{"formula": "GaN(0001) contacted by Pd(001), with hydrogen in an interstitial site at the interface", "case": "impurity sheet density 0.71×10¹⁴ cm⁻²", "xc": "r2SCAN", "remark": "an idealized interface; this method failed its lab check on Si and Ge", "change in electron barrier height upon doping [eV]": -0.01}
{"formula": "N substituting for O at the Pt(110)/β-Ga₂O₃(100) interface", "case": "impurity sheet density 1.89×10¹⁴ cm⁻²", "xc": "HSE06", "remark": "a nearly equal site gives another shift; a coarse k-mesh; an idealized interface; the same calculation in r2SCAN failed its lab check on Si and Ge", "change in electron barrier height upon doping [eV]": 0.38}
{"formula": "Sc₃Si₅(11-20)/Si(001) contact with Sb dopant atoms on interfacial Si sites", "case": "impurity sheet density 0.56×10¹⁴ cm⁻²", "xc": "r2SCAN", "remark": "the Fermi level reaches a band edge; an idealized interface; this method failed its lab check", "change in electron barrier height upon doping [eV]": -0.01}
{"formula": "TiSi(010)/Si(110) contact with C dopant atoms on interfacial Si sites", "case": "impurity sheet density 1.59×10¹⁴ cm⁻²", "xc": "HSE06", "remark": "another sort of site lies lower; an idealized interface; the same calculation in r2SCAN failed its lab check", "change in electron barrier height upon doping [eV]": 0.05}
{"formula": "MoSi₂(001)/Si(110) contact with S dopant atoms on interfacial Si sites", "case": "impurity sheet density 1.59×10¹⁴ cm⁻²", "xc": "r2SCAN", "remark": "an idealized interface; this method failed its lab check", "change in electron barrier height upon doping [eV]": -0.14}
{"formula": "platinum contact on GaN, Pt(311)/GaN(10-10), with magnesium on the gallium site at the interface", "case": "impurity sheet density 0.67×10¹⁴ cm⁻²", "xc": "r2SCAN", "remark": "an idealized interface; this method failed its lab check on Si and Ge", "change in electron barrier height upon doping [eV]": 0.12}
{"formula": "Te substituting for Si at the NiSi₂(001)/Si(001) interface", "case": "impurity sheet density 0.84×10¹⁴ cm⁻²", "xc": "r2SCAN", "remark": "the Fermi level reaches a band edge; an idealized interface; this method failed its lab check", "change in electron barrier height upon doping [eV]": -0.24}
{"formula": "N substituting for Si at the C54-TiSi₂(311)/Si(111) interface", "case": "impurity sheet density 1.3×10¹⁴ cm⁻²", "xc": "r2SCAN", "remark": "another sort of site lies lower; an idealized interface; this method failed its lab check", "change in electron barrier height upon doping [eV]": -0.05}
{"formula": "Co_Ni substitutional defect at the interface between NiGe(101) and Ge(111)", "case": "impurity sheet density 1.79×10¹⁴ cm⁻²", "xc": "HSE06", "remark": "a coarse k-mesh; an idealized interface; the same calculation in r2SCAN failed its lab check", "change in electron barrier height upon doping [eV]": 0.03}
{"formula": "Er₃Si₅(0001)/Si(111) contact with Al dopant atoms on interfacial Si sites", "case": "impurity sheet density 1.3×10¹⁴ cm⁻²", "xc": "r2SCAN", "remark": "an idealized interface; this method failed its lab check", "change in electron barrier height upon doping [eV]": 0.23}
{"formula": "Sc-for-Ti substitution at the TiSi₂(311)/Si(111) interface, TiSi₂ in the C54 phase", "case": "impurity sheet density 1.3×10¹⁴ cm⁻²", "xc": "HSE06", "remark": "an idealized interface; the same calculation in r2SCAN failed its lab check", "change in electron barrier height upon doping [eV]": -0.08}
{"formula": "Te impurity on the As site at the Pt(001)/GaAs(001) interface", "case": "impurity sheet density 1.56×10¹⁴ cm⁻²", "xc": "HSE06", "remark": "a coarse k-mesh; a lone dopant may differ; an idealized interface; the same calculation in r2SCAN failed its lab check on Si and Ge", "change in electron barrier height upon doping [eV]": 0.03}
{"formula": "Se in place of Si at the interface of TiSi(001) on Si(111)", "case": "1.95×10¹⁴ per cm²", "xc": "r2SCAN", "remark": "a lone dopant may differ; an idealized interface; this method failed its lab check", "change in electron barrier height upon doping [eV]": -0.13}
{"formula": "interstitial O at the C54-TiSi₂(010)/Si(001) interface", "case": "impurity sheet density 1.35×10¹⁴ cm⁻²", "xc": "HSE06", "remark": "an idealized interface; the same calculation in r2SCAN failed its lab check", "change in electron barrier height upon doping [eV]": -0.01}
{"formula": "Se substituting for Ge or Si at the Ti₅Si₃(0001)/Si₀.₅Ge₀.₅(111) interface", "case": "impurity sheet density 0.63×10¹⁴ cm⁻²", "xc": "r2SCAN", "remark": "another sort of site lies lower; an idealized interface; this method failed its lab check", "change in electron barrier height upon doping [eV]": -0.01}
{"formula": "La-for-Ti substitution at the TiSi₂(010)/Si(001) interface, TiSi₂ in the C54 phase", "case": "impurity sheet density 1.35×10¹⁴ cm⁻²", "xc": "r2SCAN", "remark": "a lone dopant may differ; an idealized interface; this method failed its lab check", "change in electron barrier height upon doping [eV]": -0.04}